formula  symmetry  case  theory  remark  result
HfPd  P4/nmm  -  r2SCAN  -  D(E) averaged from about 0.2 eV below to about 0.2 eV above EF 0.757 states/eV per atom; Fermi velocity averaged over the Fermi surface 2.688 10⁵ m/s
Zr₂Br₅Cl  No. 38  -  rVV10  -  D(E) averaged from about 0.2 eV below to about 0.2 eV above EF 0.461 states/eV per atom; polycrystalline shear modulus in the Voigt-Reuss-Hill approximation 9.08 GPa; aggregate Young's modulus Y (VRH) 22.48 GPa; Poisson's ratio (Voigt–Reuss–Hill average) 0.238
MgTiFe₄  No. 216  uniaxial ε_[111] = +1%, ε⊥ = 0  SCAN+rVV10  doubtful  D(E) averaged from about 0.2 eV below to about 0.2 eV above EF 0.774 states/eV per atom; spin polarisation of the electronic states near the Fermi level -27.60 %; maximum local spin moment 2.044 μB
HfV₂SiC₄  No. 156  -  r2SCAN  -  D(E) averaged from about 0.2 eV below to about 0.2 eV above EF 0.541 states/eV per atom
MnPtCo₃Ni₃  No. 38  -  r2SCAN  -  D(E) averaged from about 0.2 eV below to about 0.2 eV above EF 0.733 states/eV per atom; spin polarisation of the electronic states near the Fermi level -60.30 %; maximum local spin moment 3.532 μB
Sc₄Al₂O  No. 139  -  OFR2  doubtful: the average over energy may be far from the value at the Fermi level itself, and can even change the other way  D(E) averaged from about 0.2 eV below to about 0.2 eV above EF 0.466 states/eV per atom
K₂Pd  No. 191  -  HSE06  -  D(E) averaged from about 0.2 eV below to about 0.2 eV above EF 0.301 states/eV per atom; Fermi velocity averaged over the Fermi surface 7.882 10⁵ m/s; c11 19.78 GPa; c12 21.75 GPa; c13 5.42 GPa; c33 19.99 GPa
Ti₄CoCu  No. 123  under biaxial strain of +1% in the (110) plane, other dimensions fixed  PBEsol  -  D(E) averaged from about 0.2 eV below to about 0.2 eV above EF 0.658 states/eV per atom; spin polarisation of the electronic states near the Fermi level -0.58 %; maximum local spin moment 0.386 μB; strain energy per atom 2.593 meV/atom; mean in-plane stress (negative in compression) 3.061 GPa
V3Sb  Pm-3n  on the lattice of Nb3Sb  LDA  -  D(E) averaged from about 0.2 eV below to about 0.2 eV above EF 0.957 states/eV per atom
ScCr₄C₄  No. 87  -  PBEsol  -  D(E) averaged from about 0.2 eV below to about 0.2 eV above EF 0.759 states/eV per atom
WTiS2Se2  P3m1  -  optB88-vdW  -  D(E) averaged from about 0.2 eV below to about 0.2 eV above EF 0.325 states/eV per atom
FePd₇  No. 225  -  LDA  -  D(E) averaged from about 0.2 eV below to about 0.2 eV above EF 1.341 states/eV per atom; spin polarisation of the electronic states near the Fermi level -26.93 %; polycrystalline shear modulus in the Voigt-Reuss-Hill approximation 74.22 GPa; aggregate Young's modulus Y (VRH) 200.6 GPa; c11 283.7 GPa; c12 194.7 GPa
Ge3SSe3Te2  P3m1  -  r2SCAN-L  -  D(E) averaged from about 0.2 eV below to about 0.2 eV above EF 0.447 states/eV per atom
MoNi₃Co₂  No. 187  -  PBEsol+SOC  -  D(E) averaged from about 0.2 eV below to about 0.2 eV above EF 1.128 states/eV per atom; maximum local spin moment 1.659 μB; maximum on-site orbital magnetic moment (absolute value) 0.075 μB
Fe4Co2SiGe  P-4m2  -  optPBE-vdW  -  D(E) averaged from about 0.2 eV below to about 0.2 eV above EF 0.423 states/eV per atom; spin polarisation of the electronic states near the Fermi level 43.35 %; maximum local spin moment 2.649 μB
MgLaCu₂  No. 225  -  PBEsol  -  D(E) averaged from about 0.2 eV below to about 0.2 eV above EF 0.802 states/eV per atom; Fermi velocity averaged over the Fermi surface 4.027 10⁵ m/s